Within r²SCAN, Mg6In2Ga in P-62m, No. 189 is found to have a ΔEf of -0.14 eV atom⁻¹.
Within rev-vdW-DF2, CrMoRu6Al4 in Amm2, No. 38 (remark: doubtful: it includes the strain energy of another functional's geometry) is found to have a ΔEf of -0.46 eV atom⁻¹.
Ag3AuAl4S2Te6 in P1, No. 1 was studied in r²SCAN (remark: doubtful: it includes the strain energy of another functional's geometry), where its ΔEf equals -0.50 eV atom⁻¹.
Nb4Se3S5 in Cm was studied in r2SCAN-L (remark: doubtful: it includes the strain energy of another functional's geometry), where its ΔEf equals -1.07 eV atom⁻¹.